compound  symmetry  system  method  remark  formation energy [eV]
As10Te3  R-3m  neutral As-on-Te antisite (3-fold site), 52-atom cell, As-rich  PET-MAD-S 1.6 (machine-learned potential)  doubtful: it includes the strain energy of another functional's geometry  0.3